Simulation summary

bixbyite In2O3 in Ia-3, #206, Mo replacing In, q = +2, S = 1/2, 6-fold coordinated In site with a mean O–In distance of 2.19 Å, approximate C2 symmetry by HSE06 => net unpaired spin on all indium atoms combined 0.03 electrons, net unpaired spin on all molybdenum atoms combined 0.81 electrons, net unpaired spin on all oxygen atoms combined 0.15 electrons